Simulation summary

We ran PBEsol on neutral Se on the Sn site (Se(Sn)) (next to 2 S and 4 Se) in TiSn3S4Se4 (C2/m) (supercell of 24 atoms) and found that its average nearest-neighbor outward relaxation at the defect site is -0.057 angstrom and its maximum displacement of a host atom from its unrelaxed position is 0.078 angstrom.
When MoSi2C3(010) (Imm2) (film 19.2 angstroms in thickness) is calculated with PBE (remark: doubtful: it includes the strain energy of another functional's geometry), the surface formation energy is 1.57 J m-2.
When Ti2N2O (Cmc21) is calculated with LDA, the theoretical band gap is 2.00 eV.
When Ta2NbGe6 (C222) is calculated with PBE (remark: doubtful: it includes the strain energy of another functional's geometry), the formation energy referenced to the P3212 phases of TaGe2 and NbGe2 is -0.935 meV/atom.
We ran RPBE on a neutral Zr-on-V antisite in ZrVF6 (I4/mmm) (32-atom cell) (remark: doubtful) and found that its theoretical widest DOS gap near the Fermi level EF is 0.607 eV.
We ran PBE on neutral Se on the Te site (Se(Te)) (next to 1 Bi and 2 In) in a sheet of Bi2InSbTe3Se3 (supercell of 20 atoms) and found that its separation of the outermost nuclei along the surface normal is 7.365 angstrom, its average nearest-neighbor outward relaxation at the defect site is -0.035 angstrom and its maximum displacement of a host atom from its unrelaxed position is 0.064 angstrom.
When zinc metasilicate(001) (C2/m) (film 5.5 angstroms in thickness) is calculated with PBEsol, the surface formation energy is 0.91 J m-2.
We ran PBE+D3(BJ) on an ultrathin sheet of Bi3SbSe3Te3 (Cm) (2-layer) and found that its directionally averaged hole effective mass (harmonic mean) is 0.242 m_e.
When the neutral Ge vacancy (V(Ge)) (site 6 of 7) in ordered Ge0.875Si0.125 (Pmn21) (supercell of 32 atoms) is calculated with r2SCAN, the theoretical HOMO-LUMO energy gap ΔEHL is 0.000 eV.
When Pr2TiAlO6 (R-3) is calculated with MACE-MPA-0 (machine-learned potential), the G_Hill is 28.81 GPa, the E_Hill is 81.87 GPa, the largest normal-mode wavenumber at the simulation cell's Brillouin-zone center is 686.1 1/cm, the formation energy referenced to the R-3c phases of PrTiO3 and PrAlO3 is 17.24 meV/atom, the ν_VRH is 0.421 and the polycrystalline P-wave velocity is 5.712 km/s.
We ran PBE+D3(BJ) on an ultrathin sheet of ordered Sn0.5Ge0.5S2 (P2/m) (1-layer) and found that its energy of cleavage is 0.33 J m-2.
When silver indium telluride (I-42d) is calculated with r2SCAN, the theoretical band gap is 0.53 eV. In the lab, it shows a band gap of 0.95 eV (300 K, thermal gap).